crystal & symmetry & functional & result \\
\hline
Li5MnCl8 & Cmmm & r2SCAN+U & electron density-of-states effective mass 9.0 mₑ; effective conduction band density of states (300 K) 6.8e+20 cm^-3; energy separation to the next conduction band of the same spin 2.57 eV; hole effective mass 28 mₑ; hole density-of-states effective mass 14 mₑ; valence band effective density of states Nv at 300 K 1.3e+21 cm^-3 \\
RaTcH9 & P6_3/mmc, No. 194 & r2SCAN & electron density-of-states effective mass 1.4 mₑ; effective conduction band density of states (300 K) 4.2e+19 cm^-3; energy difference between the first and second conduction bands 1.01 eV; hole effective mass 1.4 mₑ; hole density-of-states effective mass 2.1 mₑ; valence band effective density of states Nv at 300 K 7.5e+19 cm^-3 \\
GaAl2N3 & Cc, No. 9 & r2SCAN & electron density-of-states effective mass 0.31 mₑ; effective conduction band density of states (300 K) 4.3e+18 cm^-3; energy difference between the first and second conduction bands 2.23 eV; hole effective mass 1.3 mₑ; hole density-of-states effective mass 4.9 mₑ; valence band effective density of states Nv at 300 K 2.7e+20 cm^-3 \\
K3CeCl6 & R-3, No. 148 & r2SCAN+U & electron density-of-states effective mass 25 mₑ; effective conduction band density of states (300 K) 3.1e+21 cm^-3; energy separation to the next conduction band of the same spin 0.01 eV; energy of the opposite-spin conduction band minimum above the CBM 0.85 eV; hole density-of-states effective mass 23 mₑ; valence band effective density of states Nv at 300 K 2.7e+21 cm^-3 \\